Crystal  Space group  System  Functional  Dilatation ΔV/V [%]
tetragonal NiGaSe2  P-4m2, #115  under 6 GPa pressure  r2SCAN  -6.566
tetragonal TaVPd  P4mm, #99  under 3 GPa pressure  r2SCAN  -1.431
Zr6PdSe2  P-62m  at 15 GPa  r2SCAN  -9.229
trigonal Nb3Co8Pt  P3m1, #156  under 12 GPa pressure  r2SCAN  -5.030
rhombohedral Ti3PtS8  R-3m, #166  under 3 GPa pressure  r2SCAN+D3(BJ)  -6.138
MnNi5Ga4  P4/mmm  at 5 GPa  r2SCAN  -2.738
trigonal PbCdS2  P3m1, #156  under 1 GPa pressure  r2SCAN  -2.255
tetragonal ordered AlSb0.5P0.5  I-42d, #122  under 2 GPa pressure  HSE06  -2.940
rhombohedral Ga2S3  R-3m, #166  under 3 GPa pressure  r2SCAN+D3(BJ)  -5.807
hexagonal ordered La3In0.5Ga0.5  P-6m2, #187  under 1 GPa pressure  r2SCAN  -2.349
tetragonal MnPtCu2  P4/mmm, #123  under 2.5 GPa pressure  PBEsol  -1.327
rhombohedral ordered Cd0.8Hg0.2Se0.4Te0.6  R3m, #160  under 4 GPa pressure  HSE06  -7.379
hexagonal LaSH  P-6m2, #187  under 6 GPa pressure  HSE06  -6.142
tetragonal PtNi2Ga  I-4m2, #119  under 10 GPa pressure  r2SCAN  -4.120
rhombohedral ordered SnS0.2Se0.6Te0.2  R3m, #160  under 1 GPa pressure  PBEsol  -1.749
rhombohedral B2Al5As4Bi3  R3m, #160  under 2 GPa pressure  r2SCAN  -2.837
V4InAlC2  P-6m2  at 9 GPa  r2SCAN  -4.511
trigonal NaCuCdS2  P3m1, #156  under 4.5 GPa pressure  HSE06  -7.954
trigonal In4Ga2Te3Se3  P3m1, #156  under 2 GPa pressure  HSE06+D3  -7.497
La2IrO5  I4/m  at 10 GPa  r2SCAN  -6.141
rhombohedral As2SSe2  R-3m, #166  under 2 GPa pressure  r2SCAN+D3(BJ)  -4.359
Mg2Pb2SnSe5  I4/mmm  at 4 GPa  r2SCAN  -6.701
NaPdAu3C6N6  P312  at 12 GPa  r2SCAN  -20.93
hexagonal Xe  P6_3/mmc, #194  under 2 GPa pressure  HSE06+D3  -32.06
trigonal PtSn2Nb2S10  P-3m1, #164  under 4 GPa pressure  r2SCAN+D3(BJ)  -7.982
La3Ni2N6  I4/mmm  at 3 GPa  r2SCAN  -1.740
D022 TaPd3  I4/mmm, #139  under 5 GPa pressure  r2SCAN  -2.034
tetragonal Y4Ir3Au  P4/mmm, #123  under 1.5 GPa pressure  r2SCAN  -1.183
hexagonal ZnS  P6_3mc, #186  under 10 GPa pressure  HSE06  -9.972
tetragonal MgLa2  I4/mmm, #139  under 3 GPa pressure  r2SCAN  -8.780
SnCl2F  I4/mmm  at 2 GPa  HSE06  -4.885
hexagonal CaF2  P6_3/mmc, #194  under 8 GPa pressure  HSE06  -10.08